Computed values

| Compound | Functional | Remark | Dissociation energy at 0 K [eV] |
|---|---|---|---|
| the gas-phase dissociation RhF2Cl⁻ → RhFCl + F⁻ | ωB97M-V//ωB97X-D3(BJ) | not checked against measurements; a ground state's spin is unsure | 3.26 |